Calculated properties

Q: What does PBEsol give for the (1 0 0) facet of Au₃BaSi (I4mm, No. 107) (9.3 Å thick film)?
A: The density of states within about 0.2 eV of the Fermi level is 0.535 states/eV per atom.

Q: What does HISS give for the (101̄0) facet of Co₃SiTi₂ (P6₃/mmc, No. 194) (8.3 Å thick film)?
A: The density of states within about 0.2 eV of the Fermi level is 0.606 states/eV per atom.

Task: estimate the TM result for the (001) surface of CaAuAl2 (Cmcm) (3.5 Å film).
Answer: density of states within about 0.2 eV of the Fermi level 0.898 states/eV per atom

Task: estimate the PBEsol result for AlIrPdZr (F4̄3m, No. 216).
Answer: density of states within about 0.2 eV of the Fermi level 0.568 states/eV per atom and mean Fermi velocity 4.530 10⁵ m/s

Q: What does HSE06 give for the (101̄0) facet of Al₃Co₂Hf₃Rh (P6̄2m, No. 189) (17.8 Å thick film)?
A: The density of states within about 0.2 eV of the Fermi level is 0.508 states/eV per atom.

Task: estimate the SCAN+rVV10 result for Al₂ScSi₂ (P3̄m1, No. 164).
Answer: density of states within about 0.2 eV of the Fermi level 0.341 states/eV per atom

Task: estimate the PBEsol result for the (1 1 0) facet of Al₃CoRh₂ (P4/mmm, No. 123) (8.3 Å thick film).
Answer: density of states within about 0.2 eV of the Fermi level 0.476 states/eV per atom, spin polarisation near the Fermi level -15.05 % and largest spin moment on one atom 0.356 μB

Task: estimate the BEEF-vdW result for the (101̄0) facet of BaInRh₂ (R3̄m, No. 166) (8.0 Å thick film).
Answer: density of states within about 0.2 eV of the Fermi level 0.710 states/eV per atom

Task: estimate the N12 result for a (001) film of BiPt₂Sn (~15 Å slab cut parallel to {10-10} of the hexagonal parent structure, with P occupying the outermost Bi sites) (remark: doubtful).
Answer: density of states within about 0.2 eV of the Fermi level 0.567 states/eV per atom

Q: What does PBEsol give for the (0 0 1) facet of GaGe₂Pd₈ (Immm, No. 71) (11.6 Å thick film)?
A: The density of states within about 0.2 eV of the Fermi level is 0.449 states/eV per atom.

Task: estimate the N12 result for the (110) surface of Y2PdGa (P4/mmm) (4.9 Å film) (remark: doubtful).
Answer: density of states within about 0.2 eV of the Fermi level 1.241 states/eV per atom

Q: What does r²SCAN+SOC give for As₄BiLa₅ (I4/mmm, No. 139)?
A: The density of states within about 0.2 eV of the Fermi level is 0.073 states/eV per atom.

Q: What does optB86b-vdW give for BiRhSr (P2₁/m, No. 11)?
A: The density of states within about 0.2 eV of the Fermi level is 0.526 states/eV per atom.

Task: estimate the PBEsol result for a (110) film of Ga₂PdRu (thickness ≈ 9 Å, In substituted for the outermost Ga).
Answer: density of states within about 0.2 eV of the Fermi level 0.561 states/eV per atom

Q: What does PBEsol give for ZrIrCoZn (F-43m)?
A: The density of states within about 0.2 eV of the Fermi level is 0.313 states/eV per atom, the mean Fermi velocity is 3.409 10⁵ m/s, the shear modulus (Hill average) is 67.07 GPa, the Young's modulus (Hill average) is 180.9 GPa, the elastic constant C11 is 252.5 GPa and the elastic constant C12 is 173.2 GPa.

Task: estimate the AM05 result for CTaZr (C2/m, No. 12).
Answer: density of states within about 0.2 eV of the Fermi level 0.710 states/eV per atom

Q: What does r²SCAN+SOC give for the (100) surface of MgMo2Si2 (P4/mbm) (6.6 Å film)?
A: The density of states within about 0.2 eV of the Fermi level is 0.925 states/eV per atom.

Task: estimate the PBEsol result for the (1 0 0) facet of Al₅W₂ (P4/mbm, No. 127) (18.2 Å thick film).
Answer: density of states within about 0.2 eV of the Fermi level 0.502 states/eV per atom

Q: What does PBEsol give for the (101̄0) facet of AlAuHfNi (P3̄m1, No. 164) (7.3 Å thick film)?
A: The density of states within about 0.2 eV of the Fermi level is 0.668 states/eV per atom.

Q: What does HSE12s give for the (101̄0) facet of Ga₂InRhSc₄ (R3̄m, No. 166) (6.8 Å thick film)?
A: The density of states within about 0.2 eV of the Fermi level is 0.514 states/eV per atom.

Q: What does PBEsol give for the (1 1 0) facet of AlFeMnV (F4̄3m, No. 216) (4.0 Å thick film) (remark: doubtful)?
A: The density of states within about 0.2 eV of the Fermi level is 0.863 states/eV per atom, the spin polarisation near the Fermi level is -41.42 % and the largest spin moment on one atom is 2.268 μB.

Q: What does PBEsol give for the (1 1 0) facet of CuNiY (Pmma, No. 51) (9.4 Å thick film) (remark: doubtful)?
A: The density of states within about 0.2 eV of the Fermi level is 0.618 states/eV per atom.

Q: What does r2SCAN give for the (11-20) surface of Ru3Ir3Co (R3m) (4.0 Å film) (remark: doubtful)?
A: The density of states within about 0.2 eV of the Fermi level is 0.956 states/eV per atom, the spin polarisation near the Fermi level is -11.71 % and the largest spin moment on one atom is 2.125 μB.

Task: estimate the HSEsol result for CuMgNiSc (F4̄3m, No. 216).
Answer: density of states within about 0.2 eV of the Fermi level 0.547 states/eV per atom and mean Fermi velocity 6.581 10⁵ m/s